Simulation summary

[GGA-PBEsol] orthorhombic TiGe (210) (Pnma): γ_surf = 1.31 J/m²
[r²SCAN] trigonal SrAlSiH (01-11) (P3m1) (remark: may be polar): γ_surf = 0.95 J/m²
[r²SCAN] orthorhombic La2MgO4 (010) (Cmce): γ_surf = 1.12 J/m²
[r²SCAN] Mn3Sn (Fm-3m), (311) surface: γ_surf = 1.19 J/m²
[r²SCAN+rVV10] orthorhombic In7Te (601) (Cmmm) (remark: perhaps lowered by a distortion): γ_surf = 0.35 J/m²
[r²SCAN] orthorhombic SrV2O5 (021) (Pmmn): γ_surf = 0.85 J/m²
[r²SCAN] Al2CTe (I-42d), (102) surface: γ_surf = 1.09 J/m²
[r²SCAN] K2ZrO3 (Pnma), (010) surface: γ_surf = 0.49 J/m²